Relaxed structures from a DFT study of interstitial Cu near the interface of SiO2 on Si(001) (model 2)

They can include metastable forms and reference structures, such as a clean host or a free molecule. Learned potentials proposed many of the starting structures, and made any amorphous part.

A periodic cell (CuH12O168Si334, charge -1), relaxed in HSE06:
515
Lattice="12.1738 12.1738 0 -12.1738 12.1738 0 0.0833 -0.0539 29.9199" pbc="T T T"
H -0.074 8.154 0.069
H -0.074 20.336 0.074
Si -3.125 6.939 0.23
Si -3.125 19.111 0.228
Si -5.142 10.745 0.553
Si 7.027 10.738 0.553
Si 4.109 5.255 0.682
O -4.333 7.927 0.687
O 7.835 7.914 0.697
Si 4.106 17.422 0.69
Si -11.241 12.575 0.834
Si 0.933 12.576 0.841
O -3.566 17.733 0.947
O -3.581 5.57 0.957
Si -2.122 3.005 1.107
O 3.897 6.804 1.086
Si -1.027 7.743 1.112
Si -2.117 15.179 1.126
O 3.891 18.971 1.09
Si -1.029 19.92 1.113
Si 0.012 4.093 1.233
O -10.128 11.424 1.165
O 2.047 11.427 1.173
H -8.644 13.4 1.168
H 3.528 13.396 1.169
Si -7.257 13.93 1.244
Si 4.915 13.924 1.25
Si 0.014 16.269 1.249
Si -1.261 11.634 1.288
Si 10.912 11.634 1.282
O 2.991 9.101 1.904
O 2.99 21.272 1.905
Si -4.858 8.844 1.959
Si 7.312 8.839 1.963
Si -6.015 12.226 2.227
Si 6.154 12.216 2.23
Si 1.131 2.334 2.304
Si -3.438 4.586 2.257
Si 1.133 14.507 2.314
Si -3.436 16.764 2.26
Si 3.548 7.655 2.433
Si -7.429 15.935 2.379
Si 4.743 15.928 2.386
Si 3.547 19.827 2.436
Si -0.126 6.062 2.482
Si -1.177 9.645 2.486
Si -9.657 10.562 2.47
Si 2.518 10.562 2.476
Si -2.245 13.317 2.509
Si 9.925 13.319 2.496
Si -0.126 18.242 2.487
Si -1.181 21.821 2.486
Si -6.58 8.007 3.523
Si 5.59 8.007 3.53
Si -3.141 9.189 3.635
Si 9.031 9.186 3.637
Si -7.814 11.499 3.62
Si 4.359 11.492 3.631
Si 7.936 12.827 3.648
Si -5.434 16.448 3.553
Si 6.741 16.44 3.552
Si 2.96 3.007 3.681
Si 1.796 6.678 3.71
Si -4.238 12.834 3.654
Si 2.96 15.174 3.692
Si 1.796 18.849 3.715
Si -1.901 5.455 3.84
Si 0.64 10.218 3.844
Si -1.9 17.633 3.844
Si 0.639 22.391 3.84
Si -0.524 1.812 3.882
Si -0.52 13.985 3.895
Si -6.038 6.126 4.902
Si 6.134 6.128 4.91
Si -7.227 9.723 5.024
Si 4.942 9.716 5.037
Si -3.675 10.995 5.031
Si 8.494 10.99 5.032
Si -8.488 13.343 4.975
Si 3.682 13.335 4.988
Si 7.314 14.642 4.998
Si -4.86 14.654 5.004
Si 2.398 4.84 5.051
Si -2.534 7.351 5.054
Si 0.056 12.103 5.144
Si 2.394 17.009 5.058
Si -2.536 19.525 5.06
Si 0.051 24.278 5.134
Si -1.199 3.65 5.168
Si 1.227 8.426 5.181
Si -1.198 15.829 5.173
Si 1.224 20.6 5.178
Si 4.295 5.482 6.314
Si 4.298 17.649 6.307
Si -4.316 6.703 6.41
Si -0.671 7.889 6.439
Si -9.062 9.094 6.399
Si 3.107 9.092 6.418
Si -5.466 10.37 6.412
Si 6.709 10.355 6.422
Si -1.831 11.542 6.415
Si 10.34 11.533 6.409
Si -10.272 12.741 6.411
Si 1.901 12.733 6.433
Si -6.683 14.01 6.356
Si 5.498 13.99 6.355
Si -3.058 15.21 6.44
Si 9.114 15.197 6.432
Si -4.316 18.876 6.42
Si -0.671 20.057 6.44
Si 0.624 4.277 6.482
Si 0.623 16.443 6.497
Si -6.07 12.198 7.743
Si -7.283 15.841 7.721
Si 4.898 15.825 7.705
Si 3.69 19.446 7.736
Si 1.263 2.407 7.758
Si -3.668 4.868 7.76
Si -0.027 6.09 7.816
Si 3.686 7.27 7.755
Si -4.893 8.537 7.763
Si 7.282 8.526 7.784
Si -1.228 9.73 7.787
Si -9.683 10.921 7.76
Si 2.492 10.916 7.79
Si 6.099 12.177 7.753
Si -2.427 13.371 7.771
Si 9.739 13.356 7.767
Si 1.255 14.571 7.78
Si -3.668 17.05 7.779
Si -0.027 18.262 7.825
Si -1.236 21.896 7.785
Si -0.578 1.788 9.093
Si 3.074 3.046 9.109
Si -1.853 5.462 9.145
Si 1.834 6.717 9.122
Si -6.703 7.919 9.124
Si 5.468 7.911 9.148
Si -3.069 9.135 9.117
Si 9.113 9.111 9.137
Si 0.627 10.333 9.126
Si -7.878 11.573 9.107
Si 4.304 11.554 9.142
Si 7.926 12.735 9.124
Si -4.247 12.777 9.119
Si -0.588 13.96 9.132
Si 3.093 15.197 9.1
Si -5.482 16.432 9.138
Si 6.697 16.413 9.119
Si 1.848 18.889 9.109
Si 0.632 22.504 9.094
Si -1.849 17.639 9.167
Si -1.228 3.598 10.446
Si 2.481 17.039 10.418
Si 2.445 4.879 10.454
Si -6.061 6.097 10.456
Si 6.105 6.102 10.497
Si -2.455 7.325 10.463
Si 1.233 8.534 10.513
Si 4.882 9.739 10.52
Si -7.291 9.763 10.477
Si 8.523 10.922 10.513
Si -3.641 10.963 10.486
Si 0.026 12.139 10.516
Si -8.501 13.38 10.47
Si 3.676 13.369 10.493
Si -4.871 14.582 10.482
Si 7.294 14.55 10.46
Si -1.228 15.783 10.48
Si -2.439 19.49 10.508
Si 1.241 20.712 10.487
Si 0.033 24.317 10.465
Si 0.654 16.42 11.739
Si 0.596 4.256 11.769
Si 4.268 5.485 11.824
Si -4.258 6.733 11.832
Si -0.652 7.957 11.823
Si -9.114 9.188 11.845
Si -5.47 10.379 11.832
Si 10.392 11.519 11.827
Si -10.313 12.739 11.835
Si -6.692 13.962 11.847
Si 9.124 15.129 11.797
Si 4.298 17.649 11.794
Si -0.6 20.119 11.842
Si 3.05 9.162 11.89
Si 6.708 10.312 11.896
Si -1.815 11.534 11.872
Si 1.869 12.733 11.878
Si 5.498 13.939 11.863
Si -3.061 15.183 11.854
Si -4.256 18.906 11.877
Si 1.228 2.426 13.098
Si -3.673 4.822 13.062
Si -0.086 6.087 13.083
Si 1.264 14.624 13.117
Si -7.274 15.818 13.15
Si 4.924 15.819 13.147
Si 0.019 18.229 13.069
Si 3.721 19.509 13.108
Si 3.706 7.323 13.186
Si -4.806 8.608 13.195
Si -2.452 13.346 13.221
Si 9.709 13.297 13.185
Si -3.674 17.043 13.165
Si 7.371 8.55 13.307
Si -1.203 9.741 13.299
Si -9.716 10.96 13.311
Si -6.121 12.14 13.252
Si 6.029 12.096 13.271
Si -1.15 21.94 13.274
Si 2.434 10.933 13.352
Si 1.741 6.759 14.337
Si -0.591 1.791 14.425
Si 3.057 3.012 14.444
Si -1.916 5.424 14.439
Si -1.803 17.646 14.415
Si 1.851 18.921 14.351
Si -6.628 7.957 14.483
Si -0.558 14.021 14.451
Si 3.106 15.205 14.464
Si 6.755 16.422 14.504
Si -5.491 16.462 14.545
Si 5.537 7.863 14.615
Si -4.298 12.725 14.6
Si 7.877 12.662 14.582
Si -3.035 9.183 14.687
Si 9.235 9.186 14.67
Si 0.576 10.366 14.747
Si -7.887 11.502 14.724
Si 0.649 22.542 14.732
Si 4.267 11.46 14.769
Si 2.249 4.883 15.576
Si 2.599 17.155 15.646
Si -1.322 3.557 15.752
Si -5.8 6.191 15.777
Si -2.779 7.12 15.837
Si 7.365 14.579 15.827
Si -1.167 15.843 15.775
Si -2.254 19.437 15.793
Si 1.092 8.364 15.946
Si 3.651 13.445 15.931
Si -8.519 13.452 15.922
Si -4.795 14.646 15.853
Si 1.4 20.605 15.939
Si -0.02 0.149 15.988
Si 5.865 5.966 16
Si -0.018 12.351 15.993
Si 4.843 9.513 16.147
Si -7.219 9.591 16.09
Si -3.655 11.019 16.139
Si 8.499 10.953 16.136
O -4.3 6.653 16.406
Si 0.448 4.418 16.933
Si 3.746 5.94 16.945
Si 0.681 16.705 16.932
Si 4.276 18.204 16.99
Cu -3.844 18.715 17.044
Si -0.726 7.278 17.11
Si -0.354 19.584 17.067
Si 10.099 12.425 17.215
Si -2.059 12.501 17.215
Si 5.532 14.142 17.166
Si -6.65 14.183 17.178
Si 9.285 14.724 17.175
Si -2.82 14.839 17.154
Si 3.102 8.211 17.282
Si -10.387 13.105 17.315
Si 1.79 13.115 17.326
Si 3.365 20.421 17.261
O -5.538 18.157 17.406
Si 6.758 9.929 17.55
Si -5.378 10.01 17.529
O -0.127 5.83 17.565
O 0.171 18.121 17.596
O -7.004 15.507 18.032
O 5.32 15.499 18.039
H -10.028 11.979 18.212
H 2.161 11.991 18.221
O 5.969 13.004 18.227
O -6.2 13.055 18.251
Si 1.413 3.003 18.498
O -0.852 8.055 18.524
Si 1.485 15.21 18.494
O -0.722 20.345 18.455
O -3.063 3.319 18.642
Si 4.158 4.433 18.648
O -3.03 15.579 18.628
Si 4.299 16.582 18.668
O 2.946 8.482 18.902
O 3.066 20.68 18.866
Si -6.162 11.64 19.006
Si 5.998 11.595 18.999
O 2.92 15.801 19.021
O 2.808 3.618 19.088
O -2.228 10.176 19.116
O 9.918 10.145 19.157
Si -4.892 8.435 19.339
O -3.347 7.884 19.421
Si 7.383 8.458 19.41
Si 10.479 11.643 19.377
Si -1.674 11.675 19.361
O -3.266 19.975 19.371
O -5.909 7.16 19.488
Si -1.93 8.659 19.533
Si -1.862 20.796 19.474
O 4.513 11.34 19.612
O -7.643 11.371 19.618
O 0.403 2.889 19.761
O 6.257 7.352 19.774
O -0.11 11.702 19.834
O 0.506 15.147 19.786
O -0.134 23.869 19.862
O 4.858 5.04 19.97
O 4.92 17.122 20.06
Si -3.263 15.411 20.222
Si 8.884 15.365 20.243
O -5.123 11.732 20.251
O 7.012 11.724 20.258
Si 2.893 8.305 20.51
O -4.258 14.17 20.474
O 7.862 14.157 20.535
Si 2.968 20.49 20.47
H -5.121 9.251 20.552
H 7.407 9.373 20.567
O -2.529 12.239 20.618
O 9.61 12.24 20.608
Si 5.406 18.548 20.633
Si 5.337 6.397 20.689
O -9.859 12.189 20.791
O 2.324 12.193 20.799
O -1.845 15.093 20.926
O 1.475 20.056 20.912
O -1.159 20.797 20.921
O -1.89 2.869 20.977
O -3.93 4.497 20.965
O 1.391 7.913 20.956
O -1.23 8.676 20.977
Si 3.64 11.249 20.96
Si -8.53 11.266 20.957
Si 8.094 12.634 21.016
Si -4.045 12.662 21
O -3.938 16.676 20.984
O 4.094 19.435 20.991
O 3.984 7.232 21.05
Si -0.303 2.745 21.191
O -8.933 9.728 21.188
O 3.21 9.722 21.203
Si -11.434 12.11 21.171
Si 0.746 12.114 21.157
Si -0.265 14.949 21.179
Si -0.019 7.921 21.737
O 0.172 13.501 21.741
Si 0.054 20.063 21.687
O 0.17 1.318 21.779
O -0.508 6.39 21.842
O -0.429 18.531 21.8
O -5.841 6.007 21.919
O -5.958 18.071 21.969
O -7.646 11.713 22.226
O 4.533 11.692 22.225
O 0.11 3.866 22.261
O 0.617 10.996 22.289
O 0.129 16.018 22.307
Si -4.863 16.923 22.305
Si 7.349 16.967 22.295
O 0.635 23.165 22.303
H -4.214 12.543 22.45
H 7.94 12.484 22.465
O -5.562 15.521 22.749
O 6.582 15.607 22.752
Si -0.18 5.282 22.953
Si -0.174 17.452 22.955
O 0.134 20.796 23.14
O 0.082 8.65 23.189
O -3.913 5.215 23.573
Si 0.035 10.226 23.561
O -3.965 17.377 23.585
Si 0.048 22.361 23.551
O 1.139 5.769 23.724
O 4.981 13.734 23.72
O 10.708 10.71 23.805
O -1.47 10.767 23.813
Si -7.585 12.159 23.767
Si 4.603 12.172 23.756
O -7.21 13.72 23.77
O 1.122 17.951 23.755
O -1.356 5.271 24.044
O -1.396 17.466 23.994
Si -6.067 14.792 24.101
Si 6.106 14.817 24.081
O -9.032 11.893 24.435
O 3.16 11.923 24.441
Si -2.756 4.779 24.624
O -6.469 11.361 24.605
O 5.721 11.39 24.606
Si -2.779 16.965 24.611
O -2.635 3.167 24.75
O -3.973 10.631 24.791
O 8.204 10.612 24.791
O 7.321 14.038 24.832
O -2.651 15.354 24.756
O 0.971 10.509 24.858
O -4.863 14.024 24.88
O 0.966 22.636 24.862
O 3.22 5.226 25.028
O 5.595 6.352 24.968
O -5.846 8.859 24.975
O 6.307 8.873 24.968
Si -2.459 11.101 25.044
Si 9.722 11.078 25.031
O 3.214 17.392 25.042
O 5.591 18.515 24.969
O -6.711 15.917 25.05
O 5.452 15.903 25.071
Si 1.637 5.401 25.198
O 9.645 12.696 25.216
Si 1.631 17.575 25.221
O -2.53 12.714 25.251
Si -5.455 10.377 25.356
Si 6.718 10.384 25.353
Si 8.823 14.076 25.445
Si 4.731 5.093 25.493
Si -9.801 10.961 25.496
Si 2.383 10.989 25.494
Si -3.354 14.092 25.471
Si 4.725 17.258 25.505
O 0.972 3.977 25.635
O 0.956 16.155 25.652
Si -6.141 7.584 25.899
Si 6.028 7.597 25.896
O -8.878 9.7 25.907
O 3.296 9.717 25.899
O -2.996 5.451 26.081
O -2.996 17.651 26.068
O 1.257 6.62 26.199
O -1.874 10.189 26.242
O 10.304 10.184 26.243
O 1.264 18.794 26.224
O -9.272 14.607 26.566
O 2.894 14.626 26.574
O 7.353 7.245 26.748
Si 1.377 2.908 26.788
O -4.819 7.222 26.751
Si 1.366 15.084 26.802
O 0.442 1.562 26.851
O -7.335 7.897 26.939
O 4.829 7.9 26.933
O -10.054 11.748 26.88
O 2.132 11.765 26.885
O 0.436 13.736 26.86
O -5.524 10.542 26.983
O 6.646 10.546 26.982
O 8.764 14.37 27.03
O 4.726 5.134 27.109
O -3.395 14.401 27.052
O 4.73 17.312 27.12
H -8.554 14.811 27.171
H 3.608 14.802 27.192
Si -3.912 6.005 27.294
Si -8.453 8.989 27.304
Si 3.713 8.995 27.293
Si -3.914 18.198 27.283
O -0.169 8.503 27.506
O -0.159 20.682 27.52
Si 1.075 7.429 27.59
Si -1.055 9.876 27.585
Si 1.081 19.605 27.612
Si -1.054 22.051 27.589
Si -11.282 12.402 27.687
Si 0.894 12.402 27.692
O -4.881 16.981 27.762
O 7.294 16.963 27.777
O 2.408 8.293 27.93
O -0.171 11.204 27.868
O -0.181 23.386 27.872
O 2.418 20.463 27.952
O -6.749 15.078 28.096
O 5.41 15.075 28.105
O 1.171 3.692 28.168
O 1.154 15.865 28.183
Si -6.413 16.67 28.153
Si 5.759 16.664 28.164
O -7.756 10.037 28.335
O 4.411 10.036 28.332
O -6.688 12.455 28.292
O 5.478 12.453 28.296
Si -6.348 10.859 28.37
Si 5.82 10.857 28.369
O -3.044 6.571 28.543
O -2.882 12.331 28.535
O 9.285 12.324 28.532
O -3.048 18.756 28.539
Si -3.302 13.893 28.565
Si 8.864 13.885 28.551
O 0.904 6.277 28.733
O -2.172 9.791 28.778
O 0.906 18.453 28.754
O -2.175 21.96 28.778
Si -6.322 13.837 29.059
Si 5.846 13.832 29.063
O -10.902 12.899 29.183
O 1.269 12.898 29.19
Si 1.302 4.795 29.316
O -4.73 13.976 29.308
O 7.439 13.975 29.298
Si 1.299 16.967 29.331
O -2.326 2.651 29.419
O -2.318 14.825 29.44
Si -2.778 11.092 29.61
Si 9.391 11.088 29.61
O -6.702 17.293 29.605
O 5.473 17.287 29.616
O 2.86 4.751 29.799
O 2.861 16.915 29.802
